When a C–F defect pair (C_Si–Fᵢ) in diamond cubic elemental silicon (charge 0, spin 1/2, about Cs symmetry, nucleus: Si with 4 Si at 2.35 to 2.41 Å, 4.17 Å from the atom with the most spin, mean of 2 alike) is calculated with HSE06 (remark: this charge is never the stable one; probably depends on the cell's size; the isotropic part lacks core polarization), the ²⁹Si HFC A_xx (principal value of smallest magnitude) is -26.6 MHz, the middle principal silicon-29 HFC value by magnitude is -27.0 MHz and the ²⁹Si A-tensor eigenvalue of greatest magnitude is -27.8 MHz.

When a F–F defect pair (F_C–Fᵢ) in 4H-carborundum (space group P6₃mc, hexagonal) (4H polytype, charge +1, spin 1/2, on the quasi-cubic site of C, about C1 symmetry, nucleus: Si with 1 F at 1.82 Å and 3 C at 1.83 to 1.86 Å, with the most spin) is calculated with HSE06 (remark: probably depends on the cell's size; the isotropic part lacks core polarization), the ²⁹Si HFC A_xx (principal value of smallest magnitude) is -23.0 MHz, the middle principal silicon-29 HFC value by magnitude is -23.8 MHz and the ²⁹Si A-tensor eigenvalue of greatest magnitude is -75.5 MHz.

When a Mn substitutional on Si (Mn_Si) in beta-trisilicon tetranitride (space group P6₃/m, hexagonal) (charge +1, spin 1, about Cs symmetry, nucleus: Si with 4 N at 1.72 to 1.75 Å, 2.95 Å from the atom with the most spin, mean of 2 alike) is calculated with HSE06 (remark: the isotropic part lacks core polarization), the ²⁹Si HFC A_xx (principal value of smallest magnitude) is -6.50 MHz, the middle principal silicon-29 HFC value by magnitude is -6.65 MHz and the ²⁹Si A-tensor eigenvalue of greatest magnitude is -9.80 MHz.